DFT results

formula  system  method  remark  log10 of the forward rate constant in s⁻¹ (200 °C)  log10 of the forward rate constant in s⁻¹ (300 °C)  log10 of the forward rate constant in s⁻¹ (400 °C)  log10 of the backward rate constant in s⁻¹ (300 °C, per site at unit coverages)
the reaction RuO(cod)* → RuO* + cod* on Ru(0001)  cod: 1,5-cyclooctadiene  harmonic transition-state theory on optB88-vdW//rev-vdW-DF2  the same calculation in rev-vdW-DF2 missed its lab check on barriers; the saddle has no imaginary mode on a rigid slab; DFT didn't follow the whole path  -3.7  -1.0  0.9  2.5